Simulation summary

CHGNet 0.3.0 (machine-learned potential) gives Al3BP4 (P-43m) an energy of mixing from BP and AlP in the F-43m structure of 79.17 meV/atom.

LDA predicts that AlBP2 (P-4m2) (remark: doubtful: the cell and its end members may not have kept one structure) has an energy of mixing from BP and AlP in the F-43m structure of 261.1 meV/atom.

PET-OMat-S (machine-learned potential) predicts that AlB3P4 (P-43m) has an energy of mixing from BP and AlP in the F-43m structure of 255.9 meV/atom.